* ReMo2NbS8 in P-6m2, hexagonal, -1% biaxial strain parallel to (0001): PBE+D3(BJ) unit-cell edge length a 3.171 Å, unit-cell edge length c 23.80 Å, density 5.829 g/cm³, avg. NN distance rNN 2.408 Å, smallest first-neighbour distance of rhenium 2.387 Å, longest Re–neighbour distance in the first coordination sphere 2.387 Å